Computed values

PET-MAD-S 1.6 (machine-learned potential) gives cubic Pt3PdTi4Si4 (space group P-43m) (remark: without LO-TO splitting) a highest zone-center phonon frequency of 375 cm-1. DFT-PBEsol gives C15 Al2Ca (remark: without LO-TO splitting) a highest zone-center phonon frequency of 360 cm-1. DFT-PBEsol predicts that monoclinic Nb2TaLi3O9 (space group Cm) (remark: without LO-TO splitting) has a highest zone-center phonon frequency of 898 cm-1. GFN1-xTB (tight binding) predicts that trigonal PbGe5C6 (space group P3m1) (remark: without LO-TO splitting) has a highest zone-center phonon frequency of 768 cm-1. DFT-PBEsol gives α-boron (uniaxial strain ε = +1.5% along [1-100]) (remark: without LO-TO splitting) a highest zone-center phonon frequency of 1178 cm-1. PET-OMAD-S (machine-learned potential) gives trigonal TaSiC2 (space group P3m1) (remark: without LO-TO splitting) a highest zone-center phonon frequency of 823 cm-1. DFT-PBE predicts that hexagonal PtSrSb (space group P-6m2) (-0.75% (0001) biaxial strain) (remark: without LO-TO splitting) has a highest zone-center phonon frequency of 190 cm-1. DFT-PBEsol gives orthorhombic ZnTa3 (space group Pmm2) (remark: without LO-TO splitting) a highest zone-center phonon frequency of 192 cm-1. EAM (force field) predicts that tetragonal Pt3W (space group I4/mmm) (-2.25% (001) biaxial strain, out-of-plane dimension fixed) (remark: without LO-TO splitting) has a highest zone-center phonon frequency of 171 cm-1. DFT-PBEsol gives trigonal PbSi2C3 (space group P3m1) (at a pressure of 1.5 GPa) (remark: without LO-TO splitting) a highest zone-center phonon frequency of 877 cm-1. PET-OMAD-S (machine-learned potential) gives rock-salt ZrS (space group Fm-3m) (remark: without LO-TO splitting) a highest zone-center phonon frequency of 264 cm-1. MACE-MPA-0 (machine-learned potential) gives Hg2SeTe (space group R3m) (at 3 GPa) (remark: without LO-TO splitting) a highest zone-center phonon frequency of 150 cm-1.